First-principles data

Compound	Symmetry	System	Theory	Ionisation energy [eV]
hexagonal tungsten disilicide	-	(10-11) slab, terminated by 2 Si, with Si beneath, from the bulk band edges	r2SCAN	4.58
MgHgSe2	R3m	(01-18) surface, ending in MgHgSe2 over MgHgSe2, from the bulk band edges	HSE06	6.12
orthorhombic BaBi2O6	Fddd	(011) slab, O-terminated, with O and Bi beneath, from the bulk band edges	r2SCAN	7.33
MgMnGe2O6	C2/c	(010) surface, ending in MgO2 over MnGe2O2, from the bulk band edges	r2SCAN+U	5.67
bixbyite yttria	-	(111) slab, terminated by 3 O, with 3 O and 3 O beneath, from the bulk band edges	r2SCAN	6.18
monoclinic BiSe2 (bismuth diselenide)	C2/m	(001) slab, Se-terminated, with Bi beneath, from the bulk band edges	r2SCAN+rVV10	4.96
rhombohedral ordered CdTe0.5Se0.5	R3m	(11-20) slab, Cd2TeSe-terminated, with Cd2TeSe beneath, from the bulk band edges	HSE06	5.70
rhombohedral SrHf(BO3)2	R-3	(10-14) slab, O-terminated, with O and SrHfB2O2 beneath, from the bulk band edges	HSE06	7.84
MnSO4	Cmcm	(011) surface, ending in 2 O over 2 O and S, from the bulk band edges	HSE06	8.21
anti-Ruddlesden–Popper Ba4As2O	I4/mmm	(101) surface, ending in Ba over As, from the bulk band edges	r2SCAN+rVV10	2.31
tetragonal CsAuI3 perovskite	-	(101) slab, terminated by a half layer of Au, with I beneath, from the bulk band edges	r2SCAN+rVV10	5.73
trigonal K2IrF6 (potassium hexafluoroiridate(IV))	P-3m1	(10-10) slab, KF-terminated, with 2 F beneath, from the bulk band edges	r2SCAN	5.09
monoclinic manganese metagermanate	-	(010) slab, terminated by 2 O, with Mn beneath, from the bulk band edges	r2SCAN+U	5.69
tetragonal CH5B9Br5Cs	P4/nmm	(001) slab, terminated by a half layer of Cs, with Br beneath, from the bulk band edges	HSE06	5.70
orthorhombic Sr2ScGaTe5	Cmc21	(100) slab, Sr2ScGaTe5-terminated, with Sr2ScGaTe5 beneath, from the bulk band edges	r2SCAN+rVV10	4.84
cubic perovskite CsHgF3	Pm-3m	(100) surface, ending in CsF over HgF2, from the bulk band edges	HSE06	6.11